Q: What does rev-vdW-DF2 give for AlH(CH3) adsorbed on the Al-terminated (100) face of RuAl after preadsorption of 1.9 PF3 species per nm² (lateral cell area: 1.07 nm²) (remark: this method missed its lab check on clean surfaces)?
A: The formation energy using bulk aluminum and the gas-phase CH4 molecule as references is -0.16 eV and the adsorption energy difference from the bare surface (positive if weaker) is -0.36 eV.

Task: estimate the rev-vdW-DF2 result for Ru(Me-amd)(CO)2 adsorbed on Ru(10-15) precovered with 17.7 Si per nm² (1.69 nm² cell, Me-amd: N,N'-dimethylacetamidinate) (remark: this method missed its lab check on clean surfaces; the surface itself rearranges; the layer rearranges into a lower form than its reference; the layer is metastable).
Answer: ΔEf (vs. Ru(s), CH4(g), NH3(g), H2O(g), H2(g)) 5.42 eV and adsorption energy difference from the bare surface (positive if weaker) 1.41 eV

Task: estimate the RPBE//rev-vdW-DF2 result for SiH2Cl adsorbed on Ni/Si-terminated NiSi(111) precovered with 1.3 iPr-amd per nm² (1.54 nm² cell, iPr-amd: N,N'-diisopropylacetamidinate) (remark: the same calculation in rev-vdW-DF2 missed its lab check on clean surfaces).
Answer: E_form (ref. SiH4(g), HCl(g), H2(g)) -0.74 eV

Task: estimate the optB88-vdW//rev-vdW-DF2 result for the SiH2CH3 adsorbate on a tetragonal MoSi2(112) slab with Si termination and a pre-existing Br adlayer of 6.5 atoms nm⁻² (lateral cell area: 1.24 nm²) (remark: the same calculation in rev-vdW-DF2 missed its lab check on clean surfaces; the surface itself rearranges; the layer rearranges into a higher form than its reference, and a lower one may exist; the layer has a lower arrangement that the search missed).
Answer: E_form (ref. CH4(g), SiH4(g), H2(g)) 0.04 eV and adsorption energy difference from the bare surface (positive if weaker) 0.70 eV